First-principles data

We ran r2SCAN on an O atom (neighbours Zn at 2.00 Å (which has 3 O), In at 2.19 Å (6 O), In at 2.30 Å (5 O), In at 2.41 Å (5 O); 2.95 Å from the defect) at an O vacancy (charge +1; the missing O was bonded to 1 In and 2 Zn; nearest metals Zn at 2.1 Å, Zn at 2.2 Å, In at 2.2 Å, Zn at 3.5 Å and In at 5.0 Å) in reduced-density amorphous InGaZnO4 (ρ = 5.24 g cm⁻³) (remark: a learned potential made the glass; this form is never the stable one in HSE06) and found that its s contribution to the local spin moment in the PAW sphere is 0.013 electrons and its np↑ − np↓ within the atomic PAW sphere is 0.066 electrons.
We ran r2SCAN on an O atom (neighbours Ga at 1.87 Å (which has 3 O), Ga at 2.08 Å (6 O), In at 2.19 Å (5 O), In at 2.39 Å (6 O); 2.68 Å from the defect) at an O vacancy (charge +1; the missing O was bonded to 2 In and 1 Ga; nearest metals Ga at 1.8 Å, In at 2.2 Å, In at 2.6 Å, In at 3.2 Å and In at 3.4 Å) in amorphous In-Ga oxide (In:Ga = 2:1) (remark: a learned potential made the glass; it may ionize in a larger cell; this form is never the stable one in HSE06) and found that its s contribution to the local spin moment in the PAW sphere is 0.007 electrons and its np↑ − np↓ within the atomic PAW sphere is 0.044 electrons.
We ran LAK on r2SCAN geometries on an H atom (neighbours Zn at 1.75 Å (which has 4 O), Ga at 1.80 Å (4 O), In at 2.40 Å (4 O); nearest O at 2.52 and 2.55 Å) at an O vacancy holding one H (charge 0; as H on metal; the missing O was bonded to 2 In, 1 Ga and 1 Zn; nearest metals Zn at 1.9 Å, In at 1.9 Å, Zn at 2.7 Å, In at 2.7 Å and In at 3.5 Å) in a-InGaZnO (In:Ga:Zn = 4:1:1) (remark: a learned potential made the glass; it may ionize in a larger cell; this form is never the stable one in HSE06) and found that its s contribution to the local spin moment in the PAW sphere is 0.008 electrons.
We ran HSE06 on r2SCAN geometries on an O atom (neighbours Zn at 1.91 Å (which has 4 O), In at 2.20 Å (5 O), In at 2.21 Å (6 O), In at 2.26 Å (4 O); 1.77 Å from the defect) at an O vacancy (charge +1; the missing O was bonded to 1 In and 3 Zn; nearest metals Zn at 1.7 Å, In at 1.8 Å, Zn at 2.2 Å, Zn at 2.7 Å and In at 3.2 Å) in amorphous indium zinc oxide with an atomic In:Zn ratio of 1:2 (remark: a learned potential made the glass; it may ionize in a larger cell; this form is never the stable one in HSE06) and found that its s contribution to the local spin moment in the PAW sphere is 0.012 electrons and its np↑ − np↓ within the atomic PAW sphere is 0.045 electrons.
When an O atom (neighbours Ga at 1.86 Å (which has 3 O), Ga at 1.99 Å (6 O), In at 2.11 Å (6 O), In at 2.57 Å (5 O); 2.87 Å from the defect) at an O vacancy holding one H (charge 0; as H on metal; the missing O was bonded to 2 Ga and 1 Zn; nearest metals Ga at 1.6 Å, Zn at 2.1 Å, Ga at 2.3 Å, Ga at 3.1 Å and Zn at 3.1 Å) in amorphous In-Ga-Zn oxide (In:Ga:Zn = 1:2:1) is calculated with HSE06 on r2SCAN geometries (remark: a learned potential made the glass; this form is never the stable one in HSE06), the s contribution to the local spin moment in the PAW sphere is 0.005 electrons and the np↑ − np↓ within the atomic PAW sphere is 0.056 electrons.
When a Ga atom (neighbours O at 1.81, 1.82 and 1.91 Å; nearest metal Ga at 3.18 Å; 1.68 Å from the defect) with the most spin in its sphere at an O vacancy (charge +1; the missing O was bonded to 2 In and 1 Ga; nearest metals Ga at 1.7 Å, In at 2.0 Å, In at 2.3 Å, Ga at 3.4 Å and Ga at 3.4 Å) in amorphous In-Ga oxide (In:Ga = 1:2) is calculated with r2SCAN (remark: a learned potential made the glass; this form is never the stable one in HSE06), the s contribution to the local spin moment in the PAW sphere is 0.069 electrons, the np↑ − np↓ within the atomic PAW sphere is 0.087 electrons and the local d spin magnetization in the PAW sphere is 0.009 electrons.
When a Ga atom (neighbours O at 1.82, 1.83 and 1.93 Å; nearest metal Ga at 2.89 Å; 1.74 Å from the defect) with the most spin in its sphere at an O vacancy (charge +1; the missing O was bonded to 3 Ga; nearest metals Ga at 1.7 Å, Ga at 1.9 Å, Ga at 2.6 Å, Zn at 3.4 Å and Ga at 3.4 Å) in amorphous In-Ga-Zn oxide (In:Ga:Zn = 1:4:1) is calculated with r2SCAN (remark: a learned potential made the glass; this form is never the stable one in HSE06), the s contribution to the local spin moment in the PAW sphere is 0.072 electrons, the np↑ − np↓ within the atomic PAW sphere is 0.096 electrons and the local d spin magnetization in the PAW sphere is 0.011 electrons.
We ran LAK on r2SCAN geometries on a Ga atom (neighbours O at 1.83, 1.85, 1.85 and 1.89 Å; nearest metal Ga at 3.13 Å; 4.19 Å from the defect) at an O vacancy (charge +1; the missing O was bonded to 3 Ga; nearest metals Ga at 1.8 Å, Ga at 1.8 Å, Ga at 2.6 Å, Ga at 3.5 Å and Ga at 3.5 Å) in amorphous gallium zinc oxide with an atomic Ga:Zn ratio of 2:1 (remark: a learned potential made the glass; this form is never the stable one in HSE06) and found that its s contribution to the local spin moment in the PAW sphere is 0.001 electrons, its np↑ − np↓ within the atomic PAW sphere is 0.001 electrons and its local d spin magnetization in the PAW sphere is 0.001 electrons.
When an In atom (neighbours O at 2.12, 2.12, 2.12, 2.22, 2.22 and 2.33 Å; nearest metal Ga at 3.03 Å; 4.39 Å from the defect) at an O vacancy (charge +1; the missing O was bonded to 2 In, 1 Ga and 1 Zn; nearest metals Ga at 1.8 Å, In at 2.2 Å, In at 2.6 Å, Zn at 2.7 Å and Ga at 3.7 Å) in a-InGaZnO (In:Ga:Zn = 3:1:2) is calculated with LAK on r2SCAN geometries (remark: a learned potential made the glass; it may ionize in a larger cell; this form is never the stable one in HSE06), the s contribution to the local spin moment in the PAW sphere is 0.004 electrons, the np↑ − np↓ within the atomic PAW sphere is 0.001 electrons and the local d spin magnetization in the PAW sphere is 0.000 electrons.
We ran LAK on r2SCAN geometries on an H atom (neighbours Zn at 1.77 Å (which has 3 O), In at 1.95 Å (5 O); nearest O at 2.74 and 2.82 Å; H at 1.74 Å) at an O vacancy holding two H (charge +1; as two H on metals; the missing O was bonded to 4 In and 1 Zn; nearest metals Zn at 1.9 Å, In at 2.4 Å, In at 2.6 Å, In at 2.8 Å and In at 2.8 Å) in amorphous indium zinc oxide with an atomic In:Zn ratio of 5:1 (remark: a learned potential made the glass; the structure isn't a minimum in HSE06; this form is never the stable one in HSE06) and found that its s contribution to the local spin moment in the PAW sphere is 0.105 electrons.
We ran LAK on r2SCAN geometries on a Ga atom (neighbours O at 1.84, 1.85 and 1.87 Å; nearest metal Ga at 2.73 Å; 1.8 Å from the defect) with the most spin in its sphere at an O vacancy holding one H (charge 0; as H on metal; the missing O was bonded to 3 Ga; nearest metals Ga at 1.7 Å, Ga at 1.8 Å, Ga at 1.9 Å, Ga at 3.3 Å and Ga at 3.3 Å) in amorphous Ga2O3 (remark: a learned potential made the glass; this form is never the stable one in HSE06) and found that its s contribution to the local spin moment in the PAW sphere is 0.149 electrons, its np↑ − np↓ within the atomic PAW sphere is 0.127 electrons and its local d spin magnetization in the PAW sphere is 0.006 electrons.
When a Ga atom (neighbours O at 1.87, 1.93, 1.97 and 2.01 Å; nearest metal Ga at 2.96 Å; 1.94 Å from the defect) with the most spin in its sphere at an O vacancy (charge +1; the missing O was bonded to 3 Ga; nearest metals Ga at 1.9 Å, Ga at 2.1 Å, Ga at 2.2 Å, Zn at 2.9 Å and Ga at 3.0 Å) in amorphous gallium zinc oxide with an atomic Ga:Zn ratio of 5:1 is calculated with LAK on r2SCAN geometries (remark: a learned potential made the glass; it may ionize in a larger cell; this form is never the stable one in HSE06), the s contribution to the local spin moment in the PAW sphere is 0.094 electrons, the np↑ − np↓ within the atomic PAW sphere is 0.054 electrons and the local d spin magnetization in the PAW sphere is 0.007 electrons.
We ran r2SCAN on an In atom (neighbours O at 2.05, 2.12, 2.16, 2.24, 2.25 and 2.33 Å; nearest metal Zn at 3.01 Å; 4.72 Å from the defect) at an O vacancy holding two H (charge +1; as H2; the missing O was bonded to 2 In and 2 Zn; nearest metals In at 2.1 Å, Zn at 2.3 Å, In at 2.6 Å, Zn at 3.0 Å and Ga at 3.4 Å) in a-InGaZnO (In:Ga:Zn = 1:1:2) (remark: a learned potential made the glass; it may ionize in a larger cell; this form is never the stable one in HSE06) and found that its s contribution to the local spin moment in the PAW sphere is 0.006 electrons, its np↑ − np↓ within the atomic PAW sphere is 0.002 electrons and its local d spin magnetization in the PAW sphere is 0.001 electrons.
We ran LAK on r2SCAN geometries on a Ga atom (neighbours O at 1.86, 1.87 and 1.93 Å; nearest metal Ga at 3.04 Å; 1.7 Å from the defect) with the most spin in its sphere at an O vacancy (charge +1; the missing O was bonded to 1 In and 2 Ga; nearest metals Ga at 1.7 Å, In at 2.1 Å, Ga at 2.6 Å, Ga at 2.6 Å and Ga at 3.4 Å) in a-InGaZnO (In:Ga:Zn = 2:3:1) (remark: a learned potential made the glass; this form is never the stable one in HSE06) and found that its s contribution to the local spin moment in the PAW sphere is 0.134 electrons, its np↑ − np↓ within the atomic PAW sphere is 0.109 electrons and its local d spin magnetization in the PAW sphere is 0.005 electrons.
When an In atom (neighbours O at 2.07, 2.09, 2.10, 2.17 and 2.38 Å; nearest metal Ga at 3.17 Å; 2.52 Å from the defect) at an O vacancy (charge +1; the missing O was bonded to 2 In and 2 Zn; nearest metals Zn at 1.9 Å, Zn at 2.0 Å, In at 2.4 Å, In at 2.5 Å and Ga at 3.3 Å) in a-InGaZnO (In:Ga:Zn = 2:1:1) is calculated with r2SCAN (remark: a learned potential made the glass; it may ionize in a larger cell; this form is never the stable one in HSE06), the s contribution to the local spin moment in the PAW sphere is 0.007 electrons, the np↑ − np↓ within the atomic PAW sphere is -0.001 electrons and the local d spin magnetization in the PAW sphere is 0.000 electrons.
When an O atom (neighbours Zn at 1.95 Å (which has 3 O), Zn at 1.98 Å (4 O), Zn at 1.99 Å (4 O), In at 2.24 Å (6 O); 3.02 Å from the defect) at an O vacancy (charge +1; the missing O was bonded to 1 In and 2 Zn; nearest metals Zn at 1.6 Å, Zn at 1.7 Å, Zn at 2.7 Å, In at 3.0 Å and In at 3.1 Å) in a-InGaZnO (In:Ga:Zn = 1:1:4) is calculated with r2SCAN (remark: a learned potential made the glass; it may ionize in a larger cell; this form is never the stable one in HSE06), the s contribution to the local spin moment in the PAW sphere is 0.008 electrons and the np↑ − np↓ within the atomic PAW sphere is 0.059 electrons.
We ran r2SCAN on a Zn atom (neighbours O at 1.90, 1.94, 2.02 and 2.04 Å; nearest metal Ga at 2.88 Å; 4.12 Å from the defect) at interstitial H (charge 0; as H on metal; nearest metals Zn at 1.7 Å, In at 2.3 Å, Zn at 2.5 Å, Ga at 2.6 Å and Ga at 3.2 Å) in a-InGaZnO (In:Ga:Zn = 1:3:6) (remark: a learned potential made the glass; the structure isn't a minimum in HSE06; this form is never the stable one in HSE06) and found that its s contribution to the local spin moment in the PAW sphere is 0.000 electrons, its np↑ − np↓ within the atomic PAW sphere is 0.006 electrons and its local d spin magnetization in the PAW sphere is 0.016 electrons.
We ran r2SCAN on a Ga atom (neighbours O at 1.82, 1.83 and 1.88 Å; nearest metal Ga at 3.04 Å; 1.84 Å from the defect) with the most spin in its sphere at an O vacancy (charge +1; the missing O was bonded to 1 Ga and 2 Zn; nearest metals Ga at 1.8 Å, Zn at 2.0 Å, Zn at 2.2 Å, In at 2.9 Å and Ga at 3.4 Å) in a-InGaZnO (In:Ga:Zn = 5:1:3) (remark: a learned potential made the glass; this form is never the stable one in HSE06) and found that its s contribution to the local spin moment in the PAW sphere is 0.048 electrons, its np↑ − np↓ within the atomic PAW sphere is 0.071 electrons and its local d spin magnetization in the PAW sphere is 0.011 electrons.
We ran LAK on r2SCAN geometries on an In atom (neighbours O at 2.12, 2.17, 2.18, 2.22 and 2.58 Å; nearest metal Ga at 3.30 Å; 1.95 Å from the defect) with the most spin in its sphere at an O vacancy (charge +1; the missing O was bonded to 2 In and 1 Ga; nearest metals In at 1.9 Å, In at 2.0 Å, Ga at 2.3 Å, Ga at 3.6 Å and Ga at 3.6 Å) in amorphous indium gallium oxide with an atomic In:Ga ratio of 1:1 (remark: a learned potential made the glass; this form is never the stable one in HSE06) and found that its s contribution to the local spin moment in the PAW sphere is 0.121 electrons, its np↑ − np↓ within the atomic PAW sphere is 0.065 electrons and its local d spin magnetization in the PAW sphere is 0.005 electrons.
When a Zn atom (neighbours O at 1.86, 1.90 and 1.95 Å; nearest metal Zn at 2.68 Å; 2.42 Å from the defect) at an O vacancy (charge +1; the missing O was bonded to 1 In and 3 Zn; nearest metals Zn at 2.0 Å, In at 2.0 Å, Zn at 2.3 Å, Zn at 2.4 Å and Zn at 3.6 Å) in amorphous indium zinc oxide with an atomic In:Zn ratio of 1:5 is calculated with r2SCAN (remark: a learned potential made the glass; this form is never the stable one in HSE06), the s contribution to the local spin moment in the PAW sphere is 0.003 electrons, the np↑ − np↓ within the atomic PAW sphere is 0.010 electrons and the local d spin magnetization in the PAW sphere is 0.007 electrons.
We ran HSE06 on r2SCAN geometries on an In atom (neighbours O at 2.07, 2.07, 2.10 and 2.16 Å; nearest metal In at 3.09 Å; 2.15 Å from the defect) at an O vacancy (charge +1; the missing O was bonded to 2 In and 1 Zn; nearest metals In at 2.0 Å, Zn at 2.1 Å, In at 2.2 Å, Ga at 3.5 Å and In at 3.5 Å) in a-InGaZnO (In:Ga:Zn = 4:2:3) (remark: a learned potential made the glass; it may ionize in a larger cell; this form is never the stable one in HSE06) and found that its s contribution to the local spin moment in the PAW sphere is 0.042 electrons, its np↑ − np↓ within the atomic PAW sphere is 0.020 electrons and its local d spin magnetization in the PAW sphere is 0.007 electrons.
When an In atom (neighbours O at 2.15, 2.16, 2.17 and 2.17 Å; nearest metal In at 3.24 Å; 1.95 Å from the defect) with the most spin in its sphere at an O vacancy (charge +1; the missing O was bonded to 3 In; nearest metals In at 2.0 Å, In at 2.2 Å, In at 2.3 Å, In at 3.1 Å and In at 3.6 Å) in a-InGaZnO (In:Ga:Zn = 10:1:1) is calculated with r2SCAN (remark: a learned potential made the glass; it may ionize in a larger cell; this form is never the stable one in HSE06), the s contribution to the local spin moment in the PAW sphere is 0.078 electrons, the np↑ − np↓ within the atomic PAW sphere is 0.062 electrons and the local d spin magnetization in the PAW sphere is 0.008 electrons.
We ran r2SCAN on an In atom (neighbours O at 2.14, 2.16, 2.18 and 2.22 Å; nearest metal Zn at 2.96 Å; 2.17 Å from the defect) at an O vacancy (charge +1; the missing O was bonded to 4 In; nearest metals In at 2.1 Å, In at 2.2 Å, In at 2.5 Å, In at 2.6 Å and In at 3.6 Å) in a-InGaZnO (In:Ga:Zn = 3:1:1) (remark: a learned potential made the glass; the structure isn't a minimum in HSE06; this form is never the stable one in HSE06) and found that its s contribution to the local spin moment in the PAW sphere is 0.050 electrons, its np↑ − np↓ within the atomic PAW sphere is 0.036 electrons and its local d spin magnetization in the PAW sphere is 0.008 electrons.
When an O atom (neighbours Ga at 1.95 Å (which has 5 O), Zn at 1.99 Å (3 O), Zn at 2.10 Å (6 O), Zn at 2.25 Å (5 O); 3.06 Å from the defect) at an O vacancy holding one H (charge 0; as H on metal; the missing O was bonded to 2 In and 2 Zn; nearest metals Zn at 1.9 Å, In at 2.1 Å, In at 2.3 Å, Zn at 2.4 Å and Ga at 2.7 Å) in a-InGaZnO (In:Ga:Zn = 2:1:2) is calculated with LAK on r2SCAN geometries (remark: a learned potential made the glass; it may ionize in a larger cell; this form is never the stable one in HSE06), the s contribution to the local spin moment in the PAW sphere is 0.009 electrons and the np↑ − np↓ within the atomic PAW sphere is 0.086 electrons.